Computed values

Within r²SCAN, Ta3Si4 (I4/mmm) is found to have an electrical resistivity at 300 K of 15.4 μΩ·cm.
monoclinic Pt₂Te₂SeS (Pm) was studied in r²SCAN (remark: doubtful), where its electrical resistivity at 300 K equals 57.9 μΩ·cm.
Within r²SCAN, monoclinic PdTeSe (P2₁/m) is found to have an electrical resistivity at 300 K of 29.1 μΩ·cm.
Within GGA-PBEsol, rhombohedral Ta₂V₂C₃ (R3m) (remark: doubtful) is found to have an electrical resistivity at 300 K of 95.1 μΩ·cm.
Within GGA-PBEsol, hexagonal TiNbAlN (P6̄m2) is found to have an electrical resistivity at 300 K of 23.3 μΩ·cm.
tetragonal V₃Mo₂Rh (P4/mmm) was studied in r²SCAN, where its electrical resistivity at 300 K equals 33.3 μΩ·cm.
Ba3Ca (Fm-3m) (on the lattice of Ba3Sr) was studied in GGA-PBEsol, where its electrical resistivity at 300 K equals 102.6 μΩ·cm.
Within GGA-PBEsol, hexagonal MgCuAl (P6̄2m) is found to have an electrical resistivity at 300 K of 9.0 μΩ·cm.
Within r²SCAN, hexagonal YScAl₆ (P6̄m2) is found to have an electrical resistivity at 300 K of 17.4 μΩ·cm.
MgZrPdZn (F-43m) was studied in r²SCAN, where its electrical resistivity at 300 K equals 31.4 μΩ·cm.
tetragonal Ta₄AlGe (I422) was studied in GGA-PBEsol, where its electrical resistivity at 300 K equals 49.3 μΩ·cm.
trigonal In₂NAs (P3m1) ((101̄0) in-plane biaxial strain of +3%) was studied in r²SCAN (remark: doubtful), where its electrical resistivity at 300 K equals 57.9 μΩ·cm.
hexagonal Zr₃PtGa₅ (P6̄2m) was studied in r²SCAN, where its electrical resistivity at 300 K equals 126.9 μΩ·cm.
orthorhombic TaW₂MoSi₈ (Pmmm) was studied in GGA-PBEsol, where its electrical resistivity at 300 K equals 23.0 μΩ·cm.
Within GGA-PBEsol, hexagonal YAu₅ (P6̄2m) is found to have an electrical resistivity at 300 K of 25.4 μΩ·cm.
tetragonal Sr₂CaCu (P4mm) was studied in GGA-PBEsol, where its electrical resistivity at 300 K equals 25.1 μΩ·cm.